Calculated properties

Ti3GaAl2 (space group Cmmm) | r²SCAN | states at the Fermi level 0.73 per eV per atom
TaMn2Ga5 (space group I4/mmm, No. 139) | r²SCAN | states at the Fermi level 0.41 per eV per atom
LaAu12Al6 (space group R-3m, No. 166) | r²SCAN | states at the Fermi level 0.24 per eV per atom
Yb7Al5Ge8 (space group C2/m) | r²SCAN | states at the Fermi level 0.54 per eV per atom
K6SnF12 (space group R-3, No. 148) | r²SCAN | states at the Fermi level 0.68 per eV per atom
Ba5AlI5 (space group C2/m, No. 12) | r2SCAN+rVV10 | states at the Fermi level 0.27 per eV per atom
CaAg8Ga4 (space group I4/mmm, No. 139) | r²SCAN | states at the Fermi level 0.25 per eV per atom
YTaRu2 (space group Fm-3m, No. 225) | r²SCAN | states at the Fermi level 0.14 per eV per atom
CuNiInF6 (space group P-31c, No. 163) | r2SCAN+U | states at the Fermi level 0.13 per eV per atom
La2YSnO (space group P4/mmm) | r²SCAN | states at the Fermi level 0.75 per eV per atom
Pd3Pt2Ag3 (space group Immm, No. 71) | r²SCAN | states at the Fermi level 0.68 per eV per atom
Zr5Rh6In (space group Immm, No. 71) | r²SCAN | states at the Fermi level 0.67 per eV per atom
Hf3NiPd3As4 (space group Pm, No. 6) | r²SCAN | states at the Fermi level 0.080 per eV per atom
LaY2Ni3In3 (space group Amm2, No. 38) | r²SCAN | states at the Fermi level 0.73 per eV per atom
Ta4SnB3 (space group P63/mmc, No. 194) | r²SCAN | states at the Fermi level 0.22 per eV per atom
CsRb4NaBi2 (space group P-6m2) | r2SCAN+rVV10 | states at the Fermi level 0.091 per eV per atom
ScAg2Ga (space group F-43m, No. 216) | r²SCAN | states at the Fermi level 0.43 per eV per atom
LuPo (space group Fm-3m, No. 225) | r2SCAN+rVV10 | states at the Fermi level 0.67 per eV per atom
NiHf2S4 (space group Fd-3m, No. 227) | r²SCAN | states at the Fermi level 0.21 per eV per atom
TiIr5Al4 (space group P4/mmm) | r²SCAN | states at the Fermi level 0.22 per eV per atom
Sr2Pd3Ge2 (space group C2/m, No. 12) | r²SCAN | states at the Fermi level 0.22 per eV per atom
Ag3SiS4 (space group I-42m, No. 121) | r²SCAN | states at the Fermi level 0.91 per eV per atom
Rb5PtAs2 (space group P63/mmc, No. 194) | r2SCAN+rVV10 | states at the Fermi level 0.26 per eV per atom
Ca2LaN (space group P4/nmm, No. 129) | r2SCAN+rVV10 | states at the Fermi level 0.58 per eV per atom